{"compound": "cubic gold", "space_group": "Fm3̄m", "system": "interstitial Cl (Clᵢ), HCl/H₂ atmosphere at 1 bar per gas, in the absence of compound formation", "method": "RPBE on rescaled r2SCAN geometries", "remark": "not checked against measurements; the small cell strains the interstitial, raising its energy", "log₁₀ ceq (dissolved Cl atoms per host atom, T = 100 °C)": -59.2, "log₁₀ ceq (dissolved Cl atoms per host atom, T = 400 °C)": -34.9, "log₁₀ ceq (dissolved Cl atoms per host atom, T = 800 °C)": -23.6}